Simulation summary

formula  symmetry  theory  calculated energy band gap [eV]
cubic AuLuSn  F-43m, no. 216  optB88-vdW  0.0
monoclinic Si7Sn5  Cm, no. 8  r²SCAN+rVV10  0.4